DFT results

We ran HSE06 on a (110) film of Cs2NaTiCl6 (about 11 Å thick, with Br for the outermost Cl) and found that its computed energy band gap is 1.88 eV.
When Au3In4Sn2 (I-4m2) is calculated with r2SCAN-L, the computed energy band gap is 0.00 eV.
When Sc2AgGa(110) (P4/mmm, #123) (11.7 Å thick layer) is calculated with r²SCAN, the computed energy band gap is 0.00 eV.
When MnP-type IrSi(110) (Pnma, #62) (7.0 Å thick layer) is calculated with r2SCAN+D3(BJ), the computed energy band gap is 0.00 eV.
When MgCd2Te3(110) (Cmc21, #36) (9.0 Å thick layer) is calculated with HSE06, the computed energy band gap is 2.75 eV.
When MgCd3Zn2Te3Se3 (Cm, #8) is calculated with WC, the computed energy band gap is 0.81 eV.
When MoPd12 (Im-3, #204) is calculated with HSE06, the computed energy band gap is 0.00 eV.
We ran GGA-PBEsol on MgSc5Ni4(101) (P4/mmm, #123) (12.4 Å thick layer) and found that its computed energy band gap is 0.00 eV.